| Compound | Symmetry | Case | Method | Remark | Result |
|---|---|---|---|---|---|
| CO neutral loss (Ir(CO)4⁻ → Ir(CO)3⁻, gas phase) | - | - | ωB97M-V//ωB97X-D3(BJ) | not checked against measurements | energy of dissociation at 0 K 1.69 eV |
| unsupported (011) nanosheet comprising 8 cationic layers of orthorhombic Pca21-HfO2 | - | polar axis c, with 1 × (O²⁻ added on the positive face and O²⁻ taken off on the negative face) per 37 Å² cell | r²SCAN+rVV10 | the same calculation in HSE06 missed its lab check; it may have no barrier to the lower form; only metastable; the k-mesh can miss a band edge | ionization energy from the bulk VBM at the positive polar surface 7.36 eV; bulk-referenced IP on the negative side of the polarization 5.68 eV |
| tetragonal Li2CuSn2 | No. 141 | structure optimized with r2SCAN | HSE06 + Boltzmann transport with a constant mean free path | the same calculation in r2SCAN missed its lab check | ordinary low-field Hall coefficient RH for B ∥ a at 295 K (negative for electrons) 6.84 ×10⁻¹⁰ m³/C; low-field ordinary Hall coefficient RH at 295 K for B ∥ c 2.71 ×10⁻¹⁰ m³/C; low-field ordinary Hall constant at 295 K, averaged over field directions (positive if hole-like) 5.47 ×10⁻¹⁰ m³/C |
| amorphous SiO2 with 4.1 OH/nm² | - | reaction O-H* + Hf(NMe2)4 → O-Hf(NMe2)3* + HNMe2 (Hf(NMe2)4 = tetrakis(dimethylamido)hafnium) at a full inhibitor layer of trimethoxy(propyl)silane (bound by Si(nPr)(OMe)3 + H* → SiC5H13O2* + CH4O; 2.8 per nm²), less one molecule per cell,, 1.45 nm² surface unit cell, gas-phase pressure of 10 Pa | transition-state theory on optB88-vdW//r²SCAN+rVV10 | not checked against measurements; one patch of a glass that a learned potential made; the slab has a lower form; with estimated vibrations | log10 of the site-normalized net reaction rate in s⁻¹ at 150 °C, with competing channels neglected 4.1; log10 of the site-normalized net reaction rate in s⁻¹ at 250 °C, with competing channels neglected 4.1; log10 of the site-normalized net reaction rate in s⁻¹ at 350 °C, with competing channels neglected 4.0 |
| bare Cu(111) | - | reaction SiH3(nBu) → C4H11Si* + H* (by C-H scission; SiH3(nBu) = butylsilane), 0.88 nm² cell | r²SCAN+rVV10 | - | Bader charge on the reacting Cu atom in the transition state 0.16 e; Bader charge on the reacting C atom in the transition state -0.90 e; Bader charge on the reacting H atom in the transition state -0.14 e |
| amorphous Si3N4, surface groups: 4.3 NH2/nm² + 4.3 NH/nm² | - | reaction N-H* + Hf(NO3)4 → N-Hf(NO3)3* + HNO3 at a full inhibitor layer of acetylacetone (enol) (bound by Hacac + NH2* → C5H7O2* + NH3; 3.4 per nm²), less one molecule per cell,, simulation cell cross-section 1.16 nm² | rev-vdW-DF2//r²SCAN+rVV10 | not checked against measurements; from a constrained structure, not a true saddle; its edge-sharing tetrahedra may be unusually reactive; one patch of a glass that a learned potential made; the slab has a lower form; the true top may be higher | ΔE‡ relative to the separated reactants 1.31 eV; activation barrier from the adsorbed state 2.82 eV; change in transition-state energy due to the inhibitor (inhibited − uninhibited, most favorable site on each) 1.88 eV |
| oxygen-deficient m-Hf0.75Zr0.25O2, S.G. P21/c, 6.25% of the oxygen sublattice vacant without charge compensation | - | zero stress, one Hf24Zr8O60 special quasirandom structure (SQS) | DFT-LDA | not checked against measurements | direction-averaged clamped-strain static permittivity 19.0; average high-frequency dielectric constant ε∞ 6.17; minimum principal static dielectric constant (clamped, constant strain) 15.7; ε2^S (static, ε1^S ≤ ε2^S ≤ ε3^S, principal values) 19.4; highest principal static k value at fixed strain 22.0 |
| pair of bare Ru(10-10) and, as its reference, amorphous SiO2 with 4.1 OH/nm² | - | initial uptake of HfCl4 with no inhibitor, precursor partial pressure 10 Pa | transition-state theory on optB88-vdW//r²SCAN+rVV10 (no better than guessing on published processes) | r2SCAN+rVV10 missed its lab check on sticking probabilities; first steps on ideal surfaces, not a film's selectivity; one patch of a glass that a learned potential made; the slab has a lower form; this approach missed its lab check on selectivity; uptake on Ru(10-10) may be too high | log10[uptake rate on Ru(10-10) / uptake rate on SiO2] at 150 °C 0.0; log10[uptake rate on Ru(10-10) / uptake rate on SiO2] at 250 °C 0.0; log10[uptake rate on Ru(10-10) / uptake rate on SiO2] at 350 °C 0.1 |
| initially bare wurtzite ZnO(10-10), after replacing 8.9 O per nm² by 2 F each | - | 1.34 nm² cell | r²SCAN+rVV10 | - | E_VBM − E_vac of the slab -7.70 eV; conduction band edge position of the slab vs. vacuum -6.31 eV |
| rhombohedral lithium metaniobate | No. 161 | W_Li | DD-RSH-CAM | spin-orbit coupling matters here, and is left out; less sure for a partly filled d or f shell; a charge may not be stable | (4+/3+) level relative to the valence band maximum 4.37 eV; (4+/3+) level's depth below the conduction band minimum 1.92 eV; (3+/2+) level relative to the valence band maximum 4.53 eV; (3+/2+) level's depth below the conduction band minimum 1.76 eV; (2+/+) level relative to the valence band maximum 4.89 eV; (2+/+) level's depth below the conduction band minimum 1.40 eV |
| H interstitial at the interface of coherently strained Si0.5Ge0.5 on Si(001) | - | interface 1, 1.4 Å into the Si0.5Ge0.5, charge-dependent bonding: 1 Ge + 1 Si (q = +1), 1 Si (q = -1) | HISS | one site in one model; its depth differs with its charge; the same calculation in HSE06 missed its lab check | U_eff (q = 0) -0.51 eV |
| CuAl2 | I4/mcm | He migration by the interstitial mechanism | r2SCAN meta-GGA | not checked against measurements | classical energy barrier to three-dimensional migration (no ZPE) 1.18 eV; migration energy for three-dimensional diffusion including zero-point energy 1.16 eV |